First-principles data

tetragonal Mg3HgAg2 (space group No. 123) was studied in r2SCAN-L, where its density of states within about 0.2 eV of the Fermi level equals 0.305 states/eV per atom.
Within DFT-HSE06, hexagonal AuCu5 (space group No. 189) is found to have a density of states within about 0.2 eV of the Fermi level of 0.242 states/eV per atom.
Within WC, Ni2Fe (space group P2/m) (+5.4% shear strain between [010] and [001]) is found to have a density of states within about 0.2 eV of the Fermi level of 0.893 states/eV per atom, a spin polarisation near the Fermi level of -64.50 % and a largest spin moment on one atom of 2.689 μB.
Within LAK, orthorhombic TaMoN2 (space group No. 51) is found to have a density of states within about 0.2 eV of the Fermi level of 0.451 states/eV per atom.
tetragonal CoNi3 (space group No. 139) was studied in DFT (LDA), where its density of states within about 0.2 eV of the Fermi level equals 1.230 states/eV per atom, its mean Fermi velocity equals 2.629 10⁵ m/s, its spin polarisation near the Fermi level equals -72.76 %, its largest spin moment on one atom equals 1.645 μB, its magnetocrystalline anisotropy (positive for an easy axis) equals 0.028 meV/atom and its magnetocrystalline anisotropy per volume (positive for an easy axis) equals 0.444 MJ/m³. Experiment gives CoNi3 (Fm-3m) an ordered moment of 1.9 μB (for Co, neutron diffraction).
Within DFT-r2SCAN, cubic NbNi7 (space group No. 225) is found to have a density of states within about 0.2 eV of the Fermi level of 0.909 states/eV per atom, a spin polarisation near the Fermi level of -70.47 % and a largest spin moment on one atom of 0.961 μB.
cubic Ca8Pt (space group No. 225) was studied in DFT-HSE06 (remark: doubtful), where its density of states within about 0.2 eV of the Fermi level equals 0.695 states/eV per atom.
HfInSn (space group Cmcm) was studied in DFT-r2SCAN, where its density of states within about 0.2 eV of the Fermi level equals 0.455 states/eV per atom.